Computed values

At the GGA-PBEsol level, a single Pd adatom on Si(111), with one H on each top Si atom (including any reaction with the surface) (remark: the same calculation in r2SCAN+rVV10 missed its lab check; it reacts with the surface, and a lower structure may well be missing) shows a binding energy relative to the free atom (positive = bound) of 3.86 eV.